Calculated properties

PW91 predicts that Mg2BeB2O6 (space group Pnn2) (remark: doubtful: it includes the strain energy of another functional's geometry) has a formation enthalpy of -2.63 eV atom⁻¹.